* MgZnSSe (Cm), P substituting for Se (next to 4 Zn), 11.1% P: RS-DDH (remark: doubtful) cell spin magnetic moment 1 μB
* MgCd4Se5 (I-4), (100) surface, 9.6 Å film: HISS (remark: doubtful: it includes the strain energy of another functional's geometry) E_surf 0.7 J/m²
* orthorhombic FrCuO (No. 63), (100) face, d_slab = 15.2 Å: HSE06 hybrid DFT mean distance to the closest neighbouring atom 2.239 Å, extent of the slab's atomic coordinates along the surface normal 12.19 Å, closest atom–atom distance 1.818 Å
* CaY4Pt5, (101) film, about 10 Å thick ({510} on the underlying cubic axes), with Au for the outermost Pt: r2SCAN meta-GGA vacuum work function 3.6 eV